Calculated properties

PBE0-D3(BJ)//ωB97X-D3(BJ) predicts that the process e⁻ + Sb(SH)2 → Sb(SH) + SH⁻ (dissociative attachment, gas phase) (remark: not checked against measurements) has a thermochemical threshold energy at 0 K of 0.30 eV.